DFT results

LiNaO₃Sn (No. 5) was studied in DFT-LDA, where its V/N equals 13.1 Å3/atom. Within HSE06 hybrid DFT, BBaO₃ (No. 1) (1.5 GPa) is found to have a computed band gap of 5.33 eV. CdHg₃S₂SeTe (No. 8) was studied in HSE12+SOC, where its V/N equals 28.5 Å3/atom. Hf2Se4I3Br (P1) was studied in r2SCAN+D3(BJ)-ATM, where its formation energy equals -1.17 eV/atom. CuF₆LiSr (No. 149) (+2.25% strain applied along the [11̄00] axis) was studied in PBEsol+SOC, where its magnetic moment per atom equals 0.22 Bohr magnetons per atom. Within r2SCAN meta-GGA, IrLiSe₂ (No. 166) (using the LiIrS₂ cell parameters) is found to have a lowest zone-center optical phonon frequency (negative if imaginary) of 172.9 cm^-1. Within N12-SX, FLiRb₂Te (No. 123) is found to have a computed band gap of 1.58 eV. BaSe₄SrTi (No. 11) was studied in SCAN+rVV10, where its computed band gap equals 2.11 eV.